near-interfacial V_O defect containing 2 added F atoms, a-Al2O3 on a-InGaZnO4, 2.0 Å into the a-Al2O3 from interface 1 by r2SCAN (remark: one site in one model; a lower structure may be missing; not checked against measurements) => energy gained by binding 2 separate interstitial F atoms from 4.2 Å into a-Al2O3 (positive if bound), EF at the top of the a-InGaZnO4 valence band 2.12 eV, binding energy relative to 2 separated F interstitials 4.2 Å deep in amorphous Al2O3 (positive for binding), with the Fermi level at the a-InGaZnO4 midgap 2.12 eV, EB (bound if positive) relative to 2 separate interstitial F atoms at 4.2 Å in a-Al2O3, for EF = E_CBM(a-InGaZnO4) 2.12 eV